amorphous InGaZnO4 of low density (5.24 g/cm³), O atom (bonded to 2 In and 1 Zn; 3.21 Å from the defect) at interstitial H (charge +1; as a hydroxyl; nearest metals Zn at 2.7 Å, Zn at 2.7 Å, Zn at 2.7 Å, Zn at 3.5 Å and In at 3.8 Å) / DFT (r2SCAN) (remark: not checked against measurements; a learned potential made the glass; without the cell's charged background, about 0.2 eV higher per unit of positive charge; with the core hole its sign may differ) / initial-state contribution to the O 1s binding energy shift from the average over O atoms in the defect-free film: -0.04 eV / O 1s binding energy shift in the initial-state approximation, relative to the same atom without the defect: 0.18 eV
amorphous SiO2, reaction Si-O + H2 → Si-H + H-O of one molecule with one Si-O bond, at one 1.64 Å bond picked for a low product, with the attacked Si bonded to 4 O, and the leaving O to 2 Si at an angle of 157° to the bond / r2SCAN on r2SCAN+rVV10 geometries (remark: not checked against measurements; a learned potential made the glass) / ΔE(free molecule + empty glass → pre-reaction complex): 0.20 eV